Computed values

strontium lanthanum selenide SrLa2Se3 [P-3m1] | HSE06 | V/N 29 Å^3/atom
Al1 Cd1 Sb1 Te1 [Cm] | PET-MAD-S 1.6 (machine-learned potential) | V/N 32 Å^3/atom
beryllium mercury zinc telluride Be2HgZnTe4 [Pmm2] | r2SCAN | V/N 27 Å^3/atom
B1 In1 P1 Sb1 [Pmm2] | r2SCAN+D4 | V/N 21 Å^3/atom